Calculated properties

compound	case	theory	largest F-Sn-P angle [degrees]
gaseous SnF4(PMe3)⁺	doublet, cation of: tetrafluoro(trimethylphosphine)tin	ωB97X-D3(BJ)	179
gaseous SnF4(PH3)	name: tetrafluoro(phosphine)tin	ωB97X-D3(BJ)	179